crystal	system	method	remark	result
Ge	defect pair of a N substitutional and O at an interstitial site, experimental lattice constants, q = -1	DFT-r2SCAN	such values missed their lab check; one k-point can split like atoms by about 0.3 eV	initial-state Ge 2p binding-energy shift from the perfect crystal (one atom 1.2 Å from the defect's centre) -0.08 eV; initial-state Ge 2p binding-energy shift from the perfect crystal (one atom 2.2 Å from the defect's centre) 0.37 eV; initial-state Ge 2p binding-energy shift from the perfect crystal (one atom 2.9 Å from the defect's centre) -1.00 eV; initial-state Ge 2p binding-energy shift from the perfect crystal (one atom 3.1 Å from the defect's centre) -0.34 eV; initial-state Ge 2p binding-energy shift from the perfect crystal (one atom 3.2 Å from the defect's centre, the lower in value of 2 sorts there) -0.21 eV; initial-state Ge 2p binding-energy shift from the perfect crystal (one atom 3.2 Å from the defect's centre, the higher in value of 2 sorts there) 0.09 eV
zinc blende Si$_{0.5}$Ge$_{0.5}$	H at an interstitial site, ordered alloy, charge state -1	DFT-r2SCAN	such values missed their lab check; one k-point can split like atoms by about 0.3 eV	initial-state Ge 2p binding-energy shift from the perfect crystal (mean over 3 atoms 2.7 Å from the defect's centre) -0.50 eV; initial-state Ge 2p binding-energy shift from the perfect crystal (mean over 3 atoms 3.0 Å from the defect's centre) -0.23 eV; initial-state Ge 2p binding-energy shift from the perfect crystal (one atom 4.2 Å from the defect's centre) -0.61 eV